First-principles data

WC predicts that the (0001) surface of Co3Ga in P63/mmc (4.0 Å film) has a near-Fermi-level density of states (DOS, window half-width ≈ 0.2 eV) of 1.229 states/eV per atom, a DOS spin polarization near E_F of -69.88 % and a largest single-site spin moment (m_max) of 1.581 μ_B.